Calculated properties

When Ru on Ge's site in diamond-cubic Ge (Fd-3m) (at the measured lattice, charge -1, spin 1/2, about C3v symmetry, nucleus: Ge with 4 Ge at 2.44 to 2.45 Å, 7.94 Å from the atom with the most spin, mean of 3 alike) is calculated with HSE06 hybrid DFT (remark: sensitive to the k-mesh; rough, as it's sensitive to the k-mesh; the isotropic part lacks core polarization), the principal HFCC A(⁷³Ge), smallest in magnitude is -11.6 MHz, the principal HFCC A(⁷³Ge), intermediate in magnitude is -11.8 MHz and the ⁷³Ge principal hyperfine coupling constant (largest in magnitude) is -12.8 MHz.